r²SCAN run on SrAg3Al [Cmcm, No. 63] finished: magnitude of the Al quadrupole coupling constant = 2.41 MHz, Al NQR frequency ν_NQR (highest line) = 0.664 MHz
r2SCAN shifted to the HSE06 gap run on LaYF6 [P4_2/m, No. 84] finished: direct absorption onset at α = 1 μm⁻¹ = 9.45 eV, computed absorption threshold measured from the band-gap energy = 0.10 eV, direct absorption onset at α = 10 μm⁻¹ = 9.69 eV, α at 589 nm (direct transitions only) = 0.00 per μm, maximum theoretical PV efficiency for a 0.5-micrometer-thick absorber (direct absorption only) = 0.0 %